Mg3Y3AuCu2 (10-10) in P-62m, No. 189, 6.4 Å film by DFT (PBEsol) => mean density of states in a window of roughly ±0.2 eV centred on E_F 1.056 states/eV per atom
Cu2CdSnS2Se2 in C2, Pb substituting for Sn, 1 in 4 by DFT (PBEsol) => energy of substitution 0.7 eV
zinc-blende ZnSe in F-43m, Rh substituting for Zn, 1 in 16 by mTASK => total spin magnetic moment of the cell 3 μB, maximum local spin moment 1.911 μB
ferric titanate (Fe2TiO5) in C2/c, No. 15, Co on the Fe site (Co_Fe), 1 in 8 by r2SCAN+rVV10 => total spin magnetic moment of the cell 1 μB, maximum local spin moment 3.852 μB
CrPt5 in Cmmm, No. 65 by PBEsol+DMFT => highest long-lived on-site d-electron moment in the paramagnetic (PM) phase 3.372 μB, largest instantaneous d-shell magnetic moment 3.647 μB
Ti4VAl in Amm2, No. 38 by DFT (PBEsol) => mean density of states in a window of roughly ±0.4 eV centred on E_F 1.279 states/eV per atom, Voigt–Reuss–Hill shear modulus 33.72 GPa, Young's modulus E in the Hill approximation 92.95 GPa, highest Γ-point phonon frequency of the simulation cell 344.8 cm^-1, Poisson's ratio from the Hill-averaged bulk and shear moduli 0.378, longitudinal sound velocity v_l (polycrystalline) 6.023 km s⁻¹
Cs2KI3, film, in (11-20) orientation,, about 10 Å thick ({110} on the underlying cubic axes), with Tl for the outermost Cs by r2SCAN meta-GGA => VBM depth below vacuum 5.8 eV
SrMg5 in P6/mmm, No. 191, neutral H at an interstitial site (H_i), 72-atom cell by v2-sregTM => mean density of states in a window of roughly ±0.4 eV centred on E_F 0.564 states/eV per atom